{"compound": "adsorbate-free TiN(100) paired with non-crystalline HfO₂ bearing 6.7 OH per square nanometre", "system": "initial uptake of MoO2Cl2 after the inhibitor 3-hexyne (100 Pa; a layer with a one-molecule gap in each cell wherever it stays), precursor gas at 10 Pa", "method": "transition-state theory on optB88-vdW//r2SCAN+rVV10 (no better than guessing on published processes)", "remark": "r2SCAN+rVV10 missed its lab check on sticking probabilities; first steps on ideal surfaces, not a film's selectivity; one patch of a glass that a learned potential made; this approach missed its lab check on selectivity; uptake on TiN(100) is rough", "base-10 logarithm of the TiN(100)-to-HfO₂ uptake rate ratio at 250 °C": 0.0, "base-10 logarithm of the TiN(100)-to-HfO₂ uptake rate ratio at 400 °C": 0.0, "base-10 logarithm of the TiN(100)-to-HfO₂ uptake rate ratio at 550 °C": 0.1}